First-principles data

Q: What does MACE-MPA-0 (machine-learned potential) give for BiSbV₂O₈ [Pnc2]?
A: The atomic volume is 14 A^3/atom.

Task: estimate the BEEF-vdW result for a (100) slab of ordered Ta₀.₅Nb₀.₅W₃ [Imm2] (7.9 Å thick) (remark: doubtful: it includes the strain energy of another functional's geometry).
Answer: surface energy per unit area 3.9 J/m^2

Q: What does HSEsol give for YScSb₂ [P3̄m1]?
A: The computed band gap is 0.0 eV.

Task: estimate the r2SCAN result for a neutral Se monovacancy in a sheet of Zr₂TiSe₆ (36-site supercell).
Answer: workfunction 5.1 eV

Task: estimate the SevenNet-l3i5 (machine-learned potential) result for Y substituting for Ba (10-fold site) in Ba3AlO5 [I4/mcm] (1 in 24).
Answer: ΔE_sub -2.6 eV

Task: estimate the rVV10 result for a neutral interstitial H atom in RuSn [Pm3̄m] (supercell of 32 atoms, under tin-rich conditions) (remark: doubtful: it includes the strain energy of another functional's geometry).
Answer: defect formation enthalpy ΔHf 1.4 eV

Q: What does PBEsol+SOC give for Ta2VSi2 [P4/mbm]?
A: The near-Fermi-level density of states (DOS, window half-width ≈ 0.4 eV) is 0.647 states/eV per atom.

Q: What does LDA give for ordered CdS₀.₇₅Se₀.₂₅ [C2/m] (remark: doubtful: it includes the strain energy of another functional's geometry)?
A: The ΔHf is -0.5 eV atom⁻¹.